HfTi2N3 [I4/mmm], (110) surface, 6.5 Å film by AM05 -> work function 2.44 eV
BeCo [Pm-3m], (110) surface, 3.6 Å film by rSCAN -> work function 4.87 eV
Co1 Fe2 Ni1(110) slab [#47], thickness t = 6.2 Å by PBE -> work function 4.81 eV
SrAl2Si2 [P-3m1], (10-11) surface, 9.8 Å film by PBEsol -> work function 4.21 eV